Computed values

We ran PBEsol on a substitutional Pb impurity at the In site (PbIn) (site 1 of 2) in tetragonal Sc12CuIn3 [P4/mmm] (site fraction 1/6) and found that its largest local spin magnetic moment μ_spin is 0.490 μB. We ran r²SCAN on the (110) surface of monoclinic Mn2Ag2AsS6 [C2/m] (5.1 Å thick layer) (remark: not the ground state) and found that its magnetic moment per atom is 0.6 μ_B/atom. When a neutral native Sr interstitial (Sr_{i}) in tetragonal ordered Sr0.5Ca0.5TiN2 [P4mm] (calculated in a cell of 32 atoms) is calculated with mBJ (remark: doubtful), the net spin magnetisation per cell is 0.202 μB and the largest local spin magnetic moment μ_spin is 0.027 μB. When a substitutional Mn impurity at the Ru site (MnRu) in hexagonal Ru3Pt [P63/mmc] (Mn doping level: 16.7%) is calculated with HSE06, the average DOS within approximately ±0.4 eV of the Fermi level is 0.648 states/eV per atom, the spin polarization around the Fermi energy is 11.39 %, the net spin magnetisation per cell is 1.458 μB and the largest local spin magnetic moment μ_spin is 3.982 μB. When orthorhombic IrAgPtNiAl4 [Amm2] is calculated with HSE06, the computed bandgap is 0.0 eV. We ran HSE06 on neutral O at an interstitial site (O_{i}) in hexagonal NaAlPH [P63mc] (calculated in a cell of 72 atoms) and found that its computed widest band gap in the vicinity of the Fermi level is 3.255 eV and its computed gap between the highest occupied and lowest unoccupied levels is 3.255 eV. When the (100) surface of orthorhombic Fe2Pt3 [Fdd2] (9.2 Å thick layer) is calculated with PBEsol, the average DOS within approximately ±0.2 eV of the Fermi level is 0.910 states/eV per atom, the spin polarization around the Fermi energy is -48.42 % and the largest local spin magnetic moment μ_spin is 3.108 μB. When trigonal Ti8C3P2N3 [P-3m1] is calculated with GFN1-xTB (tight binding), the arithmetic mean of the Voigt and Reuss shear moduli is 87.60 GPa, the aggregate Young's modulus Y (VRH) is 229.6 GPa, the C11 is 311.8 GPa, the C12 is 138.6 GPa, the C13 is 152.0 GPa and the C33 is 312.0 GPa.